Compound, Symmetry, Theory, Result
Aurivillius-phase La2Bi2Ti3O12, -, DFT-r2SCAN, in-plane electron effective mass m*ab 0.44 mₑ
PaOSBr, R3m, r2SCAN+rVV10, in-plane electron effective mass m*ab 6.3 mₑ; electron effective mass along c 26 mₑ
PbMnIn2I6, R3, r2SCAN+U+rVV10, in-plane electron effective mass m*ab 0.94 mₑ; electron effective mass along c 0.64 mₑ
BaCu2GeS4, P3121, DFT-r2SCAN, in-plane electron effective mass m*ab 0.30 mₑ; electron effective mass along c 0.31 mₑ
Tl3Mn2Cl2F5, I4/mmm, r2SCAN+U+rVV10, in-plane electron effective mass m*ab 0.76 mₑ; electron effective mass along c 0.40 mₑ
TbFe(CN)6·4H2O, Cmcm, r2SCAN+rVV10, electron effective mass along a 2.3 mₑ; me*[010] 7.4 mₑ
HgUO2(TeO3)2, C2/m, r2SCAN+rVV10, effective mass of electrons at an angle of 19° to the normal of the (100) plane 44 mₑ
Rb2SrCr2O8, R-3m, DFT-r2SCAN, in-plane electron effective mass m*ab 4.5 mₑ; electron effective mass along c 5.0 mₑ
CdInICl2, P21/m, r2SCAN+rVV10, me*[010] 0.45 mₑ; electron effective mass along a 1.1 mₑ; electron effective mass perpendicular to the ab plane 2.5 mₑ
Ca3CoIrO6, C2/c, r2SCAN+U, me*[010] 45 mₑ; effective mass of electrons at an angle of 12° to [101] 49 mₑ
KNaMgO2, C2/c, DFT-r2SCAN, me* at 14° from a 0.38 mₑ; me*[010] 0.41 mₑ; me* at 14° from the ab-plane normal 0.43 mₑ
C13H23ClO, P21, r2SCAN+rVV10, electron effective mass along a 0.71 mₑ; me*[010] 41 mₑ
NaAmP2S6, P-1, DFT-r2SCAN, effective mass of electrons at an angle of 6° to [101] 7.1 mₑ; effective mass of electrons at an angle of 19° to [1−10] 11 mₑ; effective mass of electrons at an angle of 15° to [11−1] 23 mₑ
CuNpSe2, P21/c, DFT-r2SCAN, electron effective mass along [101] 0.30 mₑ; me*[010] 0.36 mₑ; effective mass of electrons at an angle of 5° to [10−1] 1.2 mₑ
Tl2SrUS4, P2/m, r2SCAN+rVV10, me* at 2° from a 1.4 mₑ; me*[010] 1.8 mₑ; me* at 2° from the ab-plane normal 34 mₑ
CsFe2PuCl8, C2, r2SCAN+U+rVV10, me*[010] 14 mₑ
SrAs2O6, C2/c, DFT-r2SCAN, effective mass of electrons at an angle of 3° to the normal of the (100) plane 0.62 mₑ; me* perpendicular to that axis 0.44 mₑ
KPuSn2Br8, P2/m, r2SCAN+rVV10, effective mass of electrons at an angle of 2° to [101] 4.3 mₑ; effective mass of electrons at an angle of 4° to [10−1] 28 mₑ
Pu2PoO6, P-3m1, DFT-r2SCAN, in-plane electron effective mass m*ab 11 mₑ; electron effective mass along c 46 mₑ
NdTbO2(CN2), P3m1, DFT-r2SCAN, in-plane electron effective mass m*ab 0.70 mₑ; electron effective mass along c 1.4 mₑ
AgTaTeO6, P-31c, DFT-r2SCAN, in-plane electron effective mass m*ab 0.45 mₑ; electron effective mass along c 8.0 mₑ
K2PuO4, I4/mmm, DFT-r2SCAN, in-plane electron effective mass m*ab 2.5 mₑ
C4H5N3BrCl, P-1, r2SCAN+rVV10, effective mass of electrons at an angle of 20° to [111] 3.1 mₑ; effective mass of electrons at an angle of 9° to [01−1] 7.2 mₑ; me* at 5° from a 18 mₑ
MnIn2GaO6, P1, r2SCAN+U, me* at 2° from a 5.5 mₑ; electron effective mass along a direction 12° from [001] 25 mₑ
Ca2FeIrO6, P21/c, r2SCAN+U, me* at 8° from a 3.4 mₑ; me* at 8° from the ab-plane normal 9.7 mₑ; me*[010] 17 mₑ
Bi2S6O21, P-1, DFT-r2SCAN, effective electron mass along a direction 13° from [010] 1.2 mₑ; electron effective mass along a direction 14° from [001] 4.3 mₑ; conduction-band effective mass along the bc-plane normal 15 mₑ
1T-zirconium disulfide, -, r2SCAN+rVV10, in-plane electron effective mass m*ab 0.55 mₑ; electron effective mass along c 2.0 mₑ
Tl2HoInI6, R3, r2SCAN+rVV10, in-plane electron effective mass m*ab 2.1 mₑ; electron effective mass along c 1.1 mₑ
CsTlSeO4, I-4, r2SCAN+rVV10, in-plane electron effective mass m*ab 4.2 mₑ; electron effective mass along c 1.0 mₑ
RbLuMgSe3, Cmcm, r2SCAN+rVV10, electron effective mass along a 0.25 mₑ; me*[010] 1.1 mₑ; electron effective mass along c 1.1 mₑ
KAgZnBr4, P21/m, r2SCAN+rVV10, me*[010] 0.31 mₑ; me* at 2° from a 0.32 mₑ; me* at 2° from the ab-plane normal 0.36 mₑ
C10H6O2N2F6, P-1, r2SCAN+rVV10, effective mass of electrons at an angle of 27° to [110] 1.4 mₑ; effective mass of electrons at an angle of 12° to [11−1] 3.5 mₑ; effective mass of electrons at an angle of 4° to [1−10] 20 mₑ